Computed values

Crystal	Case	Method	Remark	Arrhenius E_a of the reaction from the adsorbed state at 250 °C [eV]	lg(k/s⁻¹) for the reaction starting from the adsorbed state, 250 °C
amorphous InGaZnO4 surface bearing 6.9 OH groups per nm²	reaction O-H* + Ru(EtCp)2 → O-Ru(EtCp)* + EtCpH (Ru(EtCp)2 = bis(ethylcyclopentadienyl)ruthenium) at a full inhibitor layer of (dimethylamino)trimethylsilane (bound by SiMe3(NMe2) + H* → SiC3H9* + C2H7N; 3.4 per nm²), 1.16 nm² cell, gas at 10 Pa	transition-state theory on optB88-vdW//r²SCAN+rVV10	not checked against measurements; crowded by its periodic images; from a constrained structure, not a true saddle; one patch of a glass that a learned potential made; the slab has a lower form; with estimated vibrations	5.08	-36.3